[HSE06] Ru1 Si1 Ta1 Tc1 (F-43m): calculated band-gap energy (incl. SOC) = 0.00 eV
[r2SCAN] Ba1 Ge1 Pt1 (P213): unscreened free-electron (Drude) plasma energy = 2.43 eV, lowest volume plasmon energy Ep = 10.74 eV, opaque-surface solar absorptance α_sol = 53 %, fraction of daylight transmitted by a 10-nm-thick film = 31 %, mean interband ε″ (800–2500 nm) = 21